First-principles data

Within r²SCAN+rVV10, SiH4 adsorbed on bare TiC(100) (coverage 0.82 per nm², intact) (remark: at best metastable, as a reacted form is lower in r2SCAN+rVV10) is found to have a closest bonding distance of adsorbate H to surface Ti of 1.92 Å, a closest bonding distance of adsorbate Si to surface C of 1.85 Å and a largest Si-H bond length change upon adsorption of 0.197 Å.
Within PBEsol ΔSCF on r²SCAN+rVV10 geometries, an F atom (bonded to Ga of the surface; accepting an H bond from O) of reacted HF (split into F (on Ga) and H (on O)) on amorphous InGaZnO4 with 6.9 OH per nm² (coverage 0.86 per nm²) (remark: not checked against measurements; one small patch, and a learned potential made the glass; the surface is metastable, as it has a lower form; other products may be lower) is found to have a F 1s core-level shift with respect to H-bound F in gaseous HF of -5.10 eV.